Relaxed structures from a DFT study of a Si dangling bond (backed by three O) near the interface of SiO2 on Si(001) (model 4)

They can include metastable forms and reference structures, such as a clean host or a free molecule. Learned potentials proposed many of the starting structures, and made any amorphous part.

A reaction's end (H7O109Si165, charge +1), relaxed in r2SCAN:
281
Lattice="11.5491 0 0 0 11.5491 0 0.6552 -0.0234 34.7783" pbc="T T T"
Si 10.477 0.025 0.212
O 7.746 7.388 0.252
Si 6.143 11.228 0.356
O 9.918 1.518 0.508
Si 6.189 7.748 0.549
Si 1.3 0.015 0.77
Si 1.333 3.966 0.793
O 6.209 1.219 0.88
Si 10.49 4.225 0.922
Si 10.631 7.737 1.046
O 5.544 6.366 1.096
Si 1.477 7.71 1.054
O 9.681 10.771 1.376
O 5.9 3.79 1.663
Si 1.864 1.961 2.018
Si 9.818 2.282 1.995
Si 5.988 9.574 2.025
Si 5.965 2.214 2.164
Si 1.988 5.741 2.228
Si 1.934 9.711 2.156
Si 5.846 5.312 2.3
Si 9.944 5.935 2.345
Si 9.869 9.47 2.36
Si 3.906 1.895 3.335
Si 7.924 1.959 3.434
Si 3.994 9.614 3.356
Si 0.078 1.936 3.527
Si 7.876 5.736 3.483
Si 7.835 9.524 3.516
Si 3.922 5.647 3.584
Si 0.193 9.647 3.731
Si 0.214 5.771 3.759
Si 3.981 7.684 4.796
Si 3.996 11.534 4.76
Si 7.89 11.536 4.787
Si 3.922 3.718 4.887
Si 7.909 3.826 4.878
Si 7.814 7.63 4.894
Si 0.154 0.058 4.966
Si 0.141 3.792 4.982
Si 0.199 7.708 5.046
Si 5.936 0.001 6.145
Si 2.128 -0.001 6.245
Si 5.918 3.796 6.18
Si 5.881 7.666 6.215
Si 2.072 3.767 6.317
Si 9.767 3.818 6.309
Si 2.15 7.692 6.31
Si 9.748 7.669 6.272
Si 9.75 11.537 6.26
Si 5.921 9.618 7.546
Si 5.941 1.894 7.573
Si 9.76 1.89 7.648
Si 2.115 5.732 7.628
Si 5.904 5.725 7.561
Si 9.775 5.752 7.635
Si 2.12 9.628 7.639
Si 9.762 9.599 7.613
Si 2.109 1.872 7.675
Si 7.828 5.744 8.946
Si 7.829 9.591 8.947
Si 4.05 1.905 8.995
Si 7.835 1.899 8.987
Si 11.702 1.875 8.993
Si 0.169 5.741 8.968
Si 4.032 5.723 8.987
Si 4.049 9.618 8.993
Si 11.705 9.589 8.967
Si 7.851 3.843 10.332
Si 11.715 3.821 10.339
Si 4.046 7.657 10.335
Si 7.844 7.659 10.316
Si 11.722 7.653 10.334
Si 7.839 11.502 10.314
Si 11.688 11.503 10.344
Si 4.049 -0.007 10.361
Si 4.048 3.822 10.376
Si 2.094 3.812 11.703
Si 5.975 3.842 11.746
Si 9.778 3.85 11.695
Si 2.11 7.63 11.686
Si 5.959 7.644 11.726
Si 9.778 7.654 11.677
Si 2.086 11.501 11.668
Si 5.971 11.532 11.729
Si 9.746 11.517 11.687
Si 2.068 1.869 13.027
Si 9.72 1.916 13.029
Si 2.113 9.565 13.008
Si 5.94 9.585 13.05
Si 9.781 9.579 13.024
Si 6.032 1.916 13.091
Si 2.114 5.72 13.098
Si 9.793 5.76 13.1
Si 5.991 5.742 13.152
Si 4.048 1.803 14.303
Si 11.638 1.886 14.339
Si 11.737 9.592 14.338
Si 4.01 9.507 14.396
Si 7.865 9.619 14.385
Si 4.042 5.686 14.487
Si 11.725 5.771 14.463
Si 7.918 2.003 14.571
Si 7.919 5.778 14.559
Si 3.997 3.653 15.71
Si 11.644 3.781 15.732
Si 4.074 11.445 15.687
Si 11.724 11.513 15.682
Si 4.009 7.625 15.833
Si 11.724 7.749 15.793
Si 7.865 7.774 15.829
Si 7.954 11.519 15.761
Si 8.029 3.939 16.086
Si 2.129 0.27 16.919
Si 2.038 3.345 16.886
Si 6.01 0.045 17.027
Si 9.803 8.143 17.109
Si 9.875 11.258 17.099
O 6.821 3.985 17.235
Si 5.942 7.592 17.175
Si 2.069 7.697 17.188
Si 5.462 3.111 17.442
Si 9.998 3.974 17.422
O 2.068 1.813 17.482
O 5.935 1.571 17.584
O 9.861 9.702 17.648
H 5.974 6.258 17.83
O 1.989 4.304 18.196
O 2.172 10.874 18.242
O 9.971 0.713 18.402
O 6.114 10.64 18.363
O 9.785 7.209 18.455
Si 1.883 5.862 18.604
Si 2.489 9.397 18.817
O 4.697 3.333 18.876
Si 5.64 9.168 18.868
Si 9.879 2.23 18.992
Si 10.391 5.792 18.985
O 4.055 9.253 19.207
O 0.427 5.999 19.322
O 3.161 6.074 19.568
O 8.448 2.369 19.764
O 11.034 2.483 20.146
O 6.377 8.807 20.285
O 1.74 9.422 20.274
H 10.206 9.571 20.321
Si 4.644 2.828 20.403
O 9.687 5.527 20.432
O 0.907 0.396 20.732
O 5.466 6.363 20.734
O 6.061 2.207 20.827
O 3.64 1.617 20.908
Si 4 5.718 20.876
Si 7.615 2.401 21.134
O 4.177 4.138 21.227
Si 6.363 7.572 21.331
Si 11.744 1.698 21.356
Si 1.384 10.536 21.384
O 7.857 7.052 21.572
Si 9.327 6.419 21.738
Si 10.366 9.232 21.736
O 7.755 3.805 21.932
O 10.387 7.62 21.953
O 3.13 6.351 22.071
O 8.112 1.254 22.171
O 1.211 2.674 22.221
Si 3.7 0.73 22.26
O 11.772 9.873 22.297
O 2.68 11.034 22.281
O 10.717 1.138 22.455
O 9.101 9.869 22.541
H 5.032 0.33 22.699
O 5.701 7.987 22.753
O 9.357 5.467 23.064
Si 9.338 1.372 23.238
Si 8.465 4.147 23.345
O 3.248 1.852 23.577
Si 1.912 2.98 23.634
Si 2.876 6.018 23.61
O 9.348 2.878 23.842
O 2.589 4.416 23.808
O 1.565 6.856 24.041
Si 8.763 10.234 24.075
H 3.918 1.949 24.337
Si 5.441 7.523 24.275
O 9.197 0.231 24.363
O 4.233 6.439 24.4
O 7.179 10.147 24.363
O 7.337 4.393 24.481
O 1.04 2.625 24.93
O 6.802 6.898 24.905
O 9.569 9.186 24.984
O 5.085 8.825 25.171
Si 0.922 7.032 25.509
O 4.946 2.264 25.638
Si 7.245 5.524 25.631
Si 6.156 9.968 25.598
O 11.174 6.072 25.714
H 5.19 3.182 25.822
O 11.98 8.548 25.828
O 5.304 11.319 25.854
Si 10.479 9.003 26.3
O 8.659 5.614 26.386
Si 0.869 2.287 26.52
O 2.115 6.518 26.471
Si 5.412 1.115 26.737
O 11.166 1.308 26.741
O 6.105 5.089 26.706
O 2.203 1.498 26.95
Si 10.056 6.213 26.896
O 7.022 9.573 26.918
O 10.431 10.369 27.108
O 9.886 7.796 27.213
O 6.903 1.334 27.283
O 0.719 3.609 27.422
Si 10.588 0.242 27.819
O 2.71 10.659 27.909
O 4.454 1.087 28.044
Si 2.61 6.561 28.004
Si 5.734 5.881 28.094
O 4.139 6.082 28.117
O 6.569 7.266 28.13
Si 2.884 0.701 28.175
O 10.583 5.436 28.211
O 4.889 9.231 28.246
Si 6.459 8.872 28.28
O 9.209 0.847 28.354
O 2.477 8.091 28.48
Si 11.92 4.622 28.646
Si 7.735 1.362 28.683
Si 3.366 9.409 28.698
O 1.637 5.61 28.866
O 11.561 11.518 29.069
O 7.714 2.885 29.206
O 6.197 5.011 29.339
O 2.251 1.096 29.621
O 7.243 9.444 29.567
O 7.105 0.448 29.847
O 11.657 3.878 30.035
Si 6.762 3.765 30.169
Si 0.894 0.468 30.322
O 3.409 9.733 30.257
O 5.471 2.946 30.721
Si 7.253 10.624 30.695
O 11.576 1.545 31.141
H 7.623 7.077 31.268
O 1.276 10.788 31.304
O 7.64 4.281 31.425
O 6.727 7.406 31.366
Si 11.646 3.128 31.468
Si 2.504 9.767 31.581
O 8.62 10.65 31.582
O 5.984 10.527 31.686
O 1.976 8.29 31.995
Si 4.998 2.62 32.244
O 4.324 7.115 32.228
O 4.498 1.1 32.323
O 1.433 3.298 32.334
O 10.425 3.671 32.361
O 3.895 3.678 32.744
Si 5.87 7.013 32.677
O 3.541 10.261 32.709
Si 4.901 11.13 32.726
O 2.166 5.727 32.787
Si 2.835 7.196 32.85
Si 7.166 4.225 32.991
O 9.47 8.746 33.107
Si 9.171 10.343 33.091
O 6.293 2.875 33.193
Si 2.441 4.178 33.236
O 6.245 5.532 33.212
O 9.997 6.144 33.254
O 10.568 11.084 33.518
Si 9.996 4.546 33.671
O 6.118 8.053 33.904
O 8.436 4.175 33.965
Si 9.75 7.51 34.126
O 8.051 10.824 34.163
O 5.45 11.104 34.234
H 2.722 0.072 34.295
O 2.897 7.684 34.38

A reaction's end (H7O109Si165, charge +1), relaxed in r2SCAN:
281
Lattice="11.5491 0 0 0 11.5491 0 0.6552 -0.0234 34.7783" pbc="T T T"
Si 10.502 0.018 0.224
O 7.759 7.356 0.246
Si 6.177 11.215 0.364
O 9.933 1.508 0.521
Si 6.206 7.731 0.544
Si 1.321 0.01 0.77
Si 1.334 3.959 0.795
O 6.247 1.206 0.889
Si 10.491 4.21 0.929
Si 1.491 7.696 1.049
O 5.551 6.352 1.089
Si 10.646 7.718 1.055
O 9.707 10.762 1.386
O 5.912 3.777 1.663
Si 1.875 1.956 2.017
Si 9.829 2.27 2.006
Si 6.007 9.556 2.025
Si 1.949 9.699 2.149
Si 5.982 2.204 2.165
Si 1.995 5.731 2.228
Si 5.855 5.302 2.295
Si 9.954 5.921 2.352
Si 9.886 9.455 2.361
Si 3.917 1.886 3.329
Si 4.007 9.603 3.349
Si 7.933 1.95 3.441
Si 0.09 1.925 3.529
Si 7.882 5.728 3.481
Si 7.849 9.512 3.515
Si 3.93 5.636 3.579
Si 0.209 9.634 3.728
Si 0.223 5.758 3.761
Si 3.986 7.674 4.79
Si 4.003 11.524 4.752
Si 7.895 11.525 4.785
Si 3.929 3.709 4.883
Si 7.913 3.82 4.878
Si 7.82 7.621 4.892
Si 0.162 0.046 4.962
Si 0.148 3.781 4.982
Si 0.205 7.697 5.043
Si 5.939 11.542 6.138
Si 5.921 3.79 6.176
Si 5.884 7.659 6.209
Si 2.134 11.539 6.238
Si 2.079 3.759 6.313
Si 9.772 3.812 6.305
Si 2.156 7.683 6.304
Si 9.753 7.662 6.266
Si 9.755 11.529 6.254
Si 5.92 9.611 7.538
Si 5.94 1.887 7.565
Si 9.76 1.883 7.64
Si 2.115 5.724 7.621
Si 5.903 5.72 7.555
Si 9.775 5.746 7.629
Si 2.121 9.621 7.631
Si 9.762 9.592 7.604
Si 2.109 1.864 7.668
Si 7.826 5.741 8.936
Si 7.828 9.587 8.936
Si 4.049 1.9 8.986
Si 7.834 1.894 8.976
Si 11.7 1.87 8.984
Si 0.168 5.737 8.96
Si 4.03 5.718 8.979
Si 4.047 9.613 8.985
Si 11.703 9.584 8.955
Si 7.845 3.839 10.319
Si 11.707 3.816 10.329
Si 4.038 7.653 10.325
Si 7.838 7.657 10.304
Si 11.715 7.65 10.322
Si 4.042 11.538 10.35
Si 7.834 11.498 10.303
Si 11.681 11.497 10.332
Si 4.042 3.817 10.365
Si 2.086 3.809 11.689
Si 5.969 3.839 11.732
Si 9.768 3.848 11.684
Si 2.101 7.628 11.674
Si 5.951 7.642 11.711
Si 9.771 7.654 11.664
Si 2.077 11.498 11.653
Si 5.964 11.529 11.714
Si 9.738 11.515 11.675
Si 2.054 1.866 13.01
Si 9.709 1.915 13.016
Si 2.099 9.565 12.995
Si 5.927 9.583 13.033
Si 9.766 9.579 13.013
Si 6.023 1.913 13.073
Si 2.101 5.718 13.082
Si 5.982 5.742 13.134
Si 9.78 5.761 13.085
Si 4.035 1.803 14.277
Si 11.626 1.892 14.327
Si 11.722 9.598 14.323
Si 11.71 5.769 14.446
Si 3.997 9.509 14.379
Si 7.846 9.616 14.372
Si 4.031 5.687 14.462
Si 7.905 5.78 14.543
Si 7.903 1.997 14.556
Si 3.983 3.655 15.677
Si 11.63 3.785 15.725
Si 4.055 11.451 15.665
Si 7.924 11.512 15.75
Si 11.7 11.52 15.668
Si 3.993 7.625 15.81
Si 11.696 7.749 15.768
Si 7.836 7.774 15.82
Si 8.019 3.938 16.059
Si 2.111 0.292 16.89
Si 2.031 3.364 16.869
Si 5.979 0.049 17.02
Si 9.778 8.14 17.089
Si 9.845 11.252 17.078
O 6.811 3.99 17.206
Si 5.91 7.595 17.172
Si 2.045 7.695 17.15
Si 5.45 3.119 17.403
Si 9.975 3.963 17.407
O 2.059 1.83 17.464
O 5.915 1.577 17.571
O 9.846 9.698 17.632
H 5.94 6.264 17.831
O 2.002 4.328 18.178
O 2.153 10.903 18.224
O 9.925 0.697 18.39
O 9.757 7.207 18.435
O 6.054 10.643 18.36
Si 1.859 5.88 18.595
O 4.678 3.372 18.825
Si 2.454 9.407 18.753
Si 5.587 9.17 18.868
Si 9.858 2.216 18.978
Si 10.358 5.787 18.964
O 3.997 9.261 19.233
O 0.394 5.997 19.295
O 3.109 6.128 19.586
O 8.46 2.372 19.803
O 11.066 2.438 20.072
O 1.629 9.444 20.189
Si 4.617 2.854 20.345
O 6.32 8.809 20.287
H 10.158 9.636 20.325
O 9.651 5.532 20.41
O 5.43 6.357 20.738
O 3.642 1.603 20.81
O 6.041 2.269 20.786
O 1.065 0.517 20.939
Si 3.953 5.728 20.882
Si 7.584 2.435 21.148
O 4.106 4.138 21.179
Si 6.325 7.568 21.332
Si 1.298 10.528 21.31
Si 11.7 1.797 21.4
O 7.824 7.063 21.567
Si 9.298 6.425 21.717
Si 10.307 9.249 21.73
O 7.734 3.839 21.943
O 10.355 7.64 21.903
O 3.115 6.36 22.097
O 2.816 10.859 22.148
O 8.019 1.28 22.205
Si 3.674 0.894 22.263
O 0.966 2.902 22.267
O 11.743 9.886 22.276
O 10.612 1.12 22.365
H 3.377 10.109 22.405
O 9.071 9.876 22.562
H 4.974 0.383 22.684
O 5.652 8 22.748
O 9.357 5.49 23.048
Si 9.282 1.387 23.23
O 2.943 1.742 23.403
Si 8.46 4.177 23.353
Si 1.864 2.965 23.633
Si 2.859 5.988 23.637
O 9.338 2.895 23.824
O 2.587 4.397 23.809
O 1.559 6.859 24.062
Si 8.738 10.254 24.101
Si 5.407 7.547 24.288
O 9.183 0.251 24.362
O 4.212 6.456 24.417
O 7.153 10.167 24.358
O 7.358 4.451 24.5
O 6.772 6.944 24.925
O 1.012 2.657 24.967
O 9.556 9.215 25.007
O 5.037 8.883 25.129
Si 0.915 7.058 25.529
Si 6.122 10.012 25.596
Si 7.242 5.574 25.652
O 11.165 6.106 25.741
O 11.97 8.583 25.826
O 5.207 2.408 25.875
O 5.303 11.375 25.862
H 5.427 3.293 26.191
Si 10.473 9.041 26.324
O 8.65 5.682 26.41
O 2.108 6.56 26.496
Si 0.911 2.32 26.554
O 6.115 5.136 26.741
Si 5.498 1.131 26.814
O 11.235 1.307 26.811
Si 10.055 6.252 26.929
O 6.997 9.55 26.886
O 2.268 1.582 27.005
O 10.403 10.41 27.128
O 9.898 7.836 27.246
O 7.006 1.085 27.384
O 0.716 3.646 27.448
Si 10.643 0.252 27.886
O 2.715 10.7 27.913
Si 2.599 6.6 28.03
O 4.518 1.06 28.117
Si 5.724 5.919 28.127
O 4.131 6.121 28.142
Si 2.936 0.738 28.204
O 10.574 5.466 28.239
O 6.567 7.297 28.197
O 4.877 9.249 28.237
Si 6.449 8.91 28.278
O 9.32 0.908 28.503
O 2.466 8.132 28.5
Si 11.916 4.651 28.67
Si 3.361 9.449 28.704
Si 7.801 1.337 28.763
O 1.626 5.651 28.893
O 7.652 2.903 29.142
O 11.635 11.444 29.101
O 6.185 5.057 29.387
O 7.242 9.514 29.542
O 2.288 1.106 29.657
O 7.202 0.511 30.008
O 11.654 3.908 30.06
Si 6.738 3.759 30.157
Si 0.939 0.46 30.347
O 3.425 9.765 30.265
O 5.447 2.951 30.717
Si 7.297 10.621 30.739
H 7.285 6.764 30.927
O 11.586 1.544 31.121
O 7.64 4.258 31.406
O 1.32 10.81 31.368
Si 11.646 3.121 31.471
O 6.869 7.446 31.46
Si 2.535 9.765 31.601
O 8.672 10.595 31.605
O 6.027 10.483 31.724
O 2.004 8.281 31.99
Si 5.003 2.591 32.242
O 4.351 7.112 32.218
O 4.528 1.063 32.312
O 1.427 3.289 32.348
O 10.418 3.633 32.375
Si 5.898 7.009 32.674
O 3.583 10.222 32.737
Si 4.935 11.103 32.742
O 3.895 3.628 32.77
O 2.2 5.711 32.775
Si 2.861 7.184 32.841
Si 7.168 4.209 32.975
O 9.537 8.732 33.144
Si 9.215 10.317 33.114
O 6.307 2.851 33.179
Si 2.448 4.163 33.239
O 6.23 5.506 33.183
O 10.039 6.116 33.267
O 10.602 11.08 33.531
Si 9.999 4.52 33.676
O 6.127 8.043 33.907
O 8.431 4.175 33.959
Si 9.774 7.477 34.134
O 8.086 10.801 34.178
H 2.741 0.069 34.294
O 5.478 11.103 34.252
O 2.912 7.661 34.376

A reaction's end (H7O109Si165, charge +1), relaxed in r2SCAN:
281
Lattice="11.5491 0 0 0 11.5491 0 0.6552 -0.0234 34.7783" pbc="T T T"
Si 10.505 0.02 0.228
O 7.76 7.355 0.248
Si 6.181 11.215 0.368
O 9.934 1.51 0.523
Si 6.207 7.731 0.546
Si 1.323 0.011 0.772
Si 1.336 3.959 0.801
O 6.25 1.206 0.893
Si 10.493 4.21 0.932
Si 1.492 7.695 1.05
O 5.551 6.354 1.092
Si 10.647 7.718 1.054
O 9.71 10.765 1.392
O 5.911 3.778 1.664
Si 1.875 1.956 2.02
Si 9.829 2.271 2.008
Si 6.008 9.556 2.027
Si 1.949 9.699 2.149
Si 5.982 2.205 2.167
Si 1.995 5.731 2.232
Si 5.854 5.302 2.296
Si 9.954 5.923 2.353
Si 9.887 9.454 2.362
Si 3.917 1.887 3.33
Si 4.007 9.603 3.349
Si 7.934 1.952 3.442
Si 0.09 1.925 3.53
Si 7.882 5.728 3.481
Si 7.85 9.512 3.516
Si 3.93 5.637 3.581
Si 0.21 9.634 3.728
Si 0.222 5.758 3.763
Si 3.985 7.675 4.79
Si 4.001 11.524 4.751
Si 7.894 11.526 4.784
Si 3.927 3.709 4.883
Si 7.912 3.821 4.878
Si 7.818 7.621 4.892
Si 0.16 0.045 4.961
Si 0.146 3.781 4.982
Si 0.204 7.697 5.044
Si 5.937 11.543 6.137
Si 5.919 3.791 6.175
Si 5.882 7.66 6.208
Si 2.132 11.54 6.237
Si 2.076 3.759 6.312
Si 9.77 3.813 6.305
Si 2.155 7.684 6.304
Si 9.751 7.662 6.265
Si 9.753 11.529 6.252
Si 5.917 9.612 7.536
Si 5.937 1.887 7.563
Si 9.757 1.883 7.638
Si 2.111 5.725 7.62
Si 5.9 5.72 7.553
Si 9.772 5.747 7.628
Si 2.119 9.621 7.629
Si 9.759 9.592 7.602
Si 2.106 1.863 7.667
Si 7.823 5.742 8.934
Si 7.824 9.588 8.933
Si 4.046 1.899 8.983
Si 7.83 1.894 8.974
Si 11.696 1.871 8.982
Si 4.026 5.719 8.977
Si 11.713 5.738 8.958
Si 4.044 9.614 8.982
Si 11.701 9.585 8.951
Si 7.839 3.84 10.315
Si 11.703 3.817 10.326
Si 4.033 7.653 10.321
Si 7.834 7.659 10.3
Si 11.711 7.653 10.318
Si 4.038 11.538 10.347
Si 7.83 11.499 10.299
Si 11.677 11.497 10.328
Si 4.037 3.817 10.362
Si 2.072 11.499 11.649
Si 2.081 3.81 11.685
Si 5.963 3.84 11.728
Si 9.763 3.849 11.68
Si 2.095 7.63 11.67
Si 5.946 7.643 11.706
Si 9.766 7.659 11.659
Si 5.96 11.529 11.71
Si 9.734 11.514 11.671
Si 2.05 1.866 13.005
Si 9.706 1.913 13.01
Si 2.092 9.566 12.992
Si 5.919 9.583 13.028
Si 9.756 9.581 13.012
Si 6.019 1.913 13.068
Si 2.095 5.72 13.076
Si 5.976 5.743 13.128
Si 9.774 5.764 13.075
Si 4.03 1.805 14.271
Si 11.622 1.89 14.321
Si 11.714 9.598 14.32
Si 11.703 5.769 14.437
Si 3.989 9.514 14.375
Si 7.833 9.612 14.37
Si 7.901 1.992 14.547
Si 4.024 5.696 14.455
Si 7.902 5.784 14.534
Si 3.988 3.663 15.663
Si 11.632 3.785 15.715
Si 4.044 11.456 15.663
Si 7.901 11.509 15.746
Si 11.689 11.52 15.666
Si 3.982 7.632 15.806
Si 11.683 7.746 15.76
Si 7.819 7.77 15.821
Si 8.031 3.937 16.039
Si 2.1 0.305 16.886
Si 2.037 3.377 16.856
Si 5.959 0.057 17.028
Si 2.031 7.711 17.141
Si 9.765 8.13 17.083
Si 9.824 11.239 17.062
O 6.828 3.992 17.187
Si 5.892 7.603 17.176
Si 5.459 3.14 17.388
Si 9.979 3.958 17.401
O 2.055 1.845 17.455
O 5.894 1.59 17.576
O 9.834 9.688 17.623
H 5.919 6.268 17.831
O 2.012 4.343 18.163
O 2.135 10.938 18.237
O 9.886 0.682 18.377
O 9.753 7.196 18.429
O 6.027 10.65 18.365
Si 1.867 5.893 18.587
Si 2.419 9.428 18.744
O 4.714 3.445 18.81
Si 5.553 9.177 18.875
Si 9.843 2.199 18.96
Si 10.365 5.782 18.959
O 3.959 9.262 19.214
O 0.4 5.998 19.286
O 3.112 6.137 19.584
O 8.485 2.374 19.839
O 11.105 2.359 20.024
O 1.544 9.471 20.153
Si 4.617 2.872 20.309
O 6.288 8.801 20.285
H 10.185 9.654 20.334
O 9.675 5.517 20.411
O 3.609 1.609 20.617
O 6.025 2.258 20.751
O 5.432 6.337 20.751
Si 3.948 5.725 20.883
O 1.245 0.654 21.217
Si 7.554 2.431 21.152
O 4.075 4.126 21.17
Si 6.324 7.561 21.33
Si 11.62 1.877 21.449
Si 1.442 10.416 21.429
O 7.841 7.072 21.508
Si 9.304 6.43 21.702
Si 10.328 9.254 21.734
Si 2.876 0.91 21.847
O 7.698 3.835 21.947
O 10.369 7.641 21.895
O 3.104 6.356 22.094
O 2.905 10.832 22.057
O 7.968 1.272 22.214
O 10.549 1.081 22.311
O 0.795 3.034 22.314
O 11.761 9.901 22.303
H 5.363 0.318 22.616
O 9.093 9.876 22.571
O 5.705 7.966 22.766
O 9.338 5.493 23.034
H 5.092 0.627 23.238
Si 9.237 1.37 23.222
O 2.809 1.789 23.185
Si 8.45 4.175 23.344
Si 1.802 3.023 23.626
Si 2.86 6.015 23.64
O 9.348 2.888 23.78
O 2.558 4.424 23.817
O 1.567 6.891 24.073
Si 8.749 10.24 24.111
Si 5.425 7.534 24.298
O 9.177 0.248 24.364
O 4.222 6.447 24.415
O 7.171 10.142 24.372
O 7.376 4.425 24.521
O 6.784 6.916 24.943
O 1.024 2.649 24.98
O 9.587 9.214 25.012
O 5.062 8.852 25.164
Si 0.93 7.072 25.544
Si 6.134 9.995 25.608
Si 7.258 5.553 25.67
O 11.179 6.116 25.746
O 5.204 2.39 25.877
O 11.985 8.591 25.866
O 5.322 11.358 25.881
H 5.426 3.276 26.188
Si 10.481 9.041 26.345
O 8.671 5.663 26.421
O 2.121 6.555 26.503
Si 0.923 2.311 26.571
Si 5.509 1.12 26.821
O 11.248 1.296 26.817
O 6.139 5.114 26.767
Si 10.069 6.25 26.937
O 7.018 9.547 26.901
O 2.281 1.577 27.016
O 10.389 10.409 27.149
O 9.897 7.832 27.256
O 7.02 1.094 27.387
O 0.725 3.638 27.459
Si 10.648 0.251 27.899
O 2.728 10.694 27.923
Si 2.616 6.593 28.037
O 4.532 1.052 28.128
Si 5.74 5.912 28.141
O 4.148 6.114 28.145
Si 2.95 0.731 28.214
O 10.596 5.47 28.247
O 6.583 7.29 28.209
Si 6.465 8.905 28.288
O 4.893 9.243 28.251
O 9.333 0.924 28.515
O 2.482 8.123 28.511
Si 11.931 4.649 28.68
Si 3.375 9.443 28.712
Si 7.809 1.343 28.77
O 1.648 5.64 28.901
O 11.643 11.44 29.11
O 7.655 2.907 29.151
O 6.194 5.065 29.415
O 7.254 9.506 29.556
O 2.298 1.101 29.665
O 7.209 0.509 30.008
O 11.665 3.907 30.071
Si 6.744 3.757 30.173
O 3.434 9.761 30.274
Si 0.948 0.456 30.355
O 5.452 2.948 30.728
Si 7.304 10.622 30.745
H 7.22 6.773 30.878
O 11.592 1.541 31.126
O 7.647 4.245 31.423
O 1.328 10.807 31.377
Si 11.65 3.117 31.48
O 6.882 7.443 31.476
Si 2.542 9.761 31.608
O 8.678 10.6 31.611
O 6.034 10.488 31.729
O 2.009 8.278 31.994
O 4.354 7.101 32.221
O 4.527 1.062 32.321
Si 5.005 2.589 32.253
O 1.428 3.282 32.362
O 10.419 3.628 32.38
Si 5.901 7.003 32.68
O 3.59 10.216 32.745
Si 4.939 11.101 32.747
O 3.896 3.627 32.777
O 2.198 5.707 32.779
Si 2.864 7.178 32.844
Si 7.17 4.204 32.989
O 9.539 8.732 33.147
Si 9.219 10.317 33.119
O 6.306 2.848 33.194
Si 2.449 4.161 33.246
O 6.231 5.501 33.192
O 10.04 6.113 33.27
O 10.607 11.079 33.536
Si 10 4.518 33.68
O 6.128 8.041 33.908
O 8.434 4.172 33.972
Si 9.774 7.475 34.135
O 8.091 10.8 34.184
H 2.742 0.07 34.295
O 5.482 11.102 34.258
O 2.917 7.655 34.379
